At the r2SCAN+rVV10 level, the (101) surface of CsXeF5 (Pnma) shows a surface formation energy of 0.27 J/m^2.

According to PBEsol, the (001) GaHf2TaO8 surface (I-42m, No. 121) has a surface formation energy of 1.13 J/m^2.

According to r2SCAN, the (0001) surface of CaMgZn4N4 (P-3m1) has a surface formation energy of 0.82 J/m^2.

At the r2SCAN level, the (0001) K3Zn7TlSn6Sb10 surface (R3c, No. 161) (remark: may be polar) shows a surface formation energy of 0.40 J/m^2.

According to LDA, the (103) Pd3Zn surface (P4/mmm, No. 123) has a surface formation energy of 1.95 J/m^2.

According to PBEsol, the (10-17) SrCu2Ga surface (R-3m, No. 166) has a surface formation energy of 0.98 J/m^2.

At the r2SCAN level, the (110) Co17Al15 surface (P4/mmm, No. 123) shows a surface formation energy of 2.30 J/m^2.

At the r2SCAN level, the (10-11) BaRh3Ge2 surface (P6/mmm, No. 191) shows a surface formation energy of 1.29 J/m^2.

According to r2SCAN, the (01-11) NaSr2Ta3O9 surface (P-3c1, No. 165) has a surface formation energy of 1.22 J/m^2.

At the PBEsol level, the (102) NbV3O surface (P4/mmm, No. 123) (remark: perhaps lowered by a distortion) shows a surface formation energy of 2.71 J/m^2.

According to r2SCAN, the (010) strontium metavanadate surface (Pnma, No. 62) has a surface formation energy of 0.63 J/m^2.

At the r2SCAN level, the (10-12) Li2Zn2Mo2O9 surface (P-3c1, No. 165) shows a surface formation energy of 0.60 J/m^2.

At the r2SCAN+rVV10 level, the (10-14) RbPbAt3 surface (R3c, No. 161) shows a surface formation energy of 0.18 J/m^2.

According to r2SCAN, the (10-14) TbScSe2 surface (R-3m, No. 166) has a surface formation energy of 0.49 J/m^2.

At the r2SCAN level, the (110) surface of Mg2PtGa (F-43m) shows a surface formation energy of 0.72 J/m^2.

At the r2SCAN level, the (01-18) Mg2TiO3 surface (R-3m, No. 166) shows a surface formation energy of 1.34 J/m^2.